Computed values

film of monoclinic Nb2Se(001) on InSe(0001) [P-6m2] by r2SCAN+rVV10 (remark: this method failed a lab check: work of separation) → ideal work of separation (W_sep) 0.44 J/m2
tetragonal Si3Ge(112) [diamond structure (110)] grown on tetragonal ZnSiAs2(110) by r2SCAN+rVV10 with HSE06 band edges (remark: not checked against measurements) → valence band discontinuity ΔE_v (positive if higher in Si3Ge) 0.30 eV, conduction band discontinuity ΔE_c (positive if higher in Si3Ge) -0.57 eV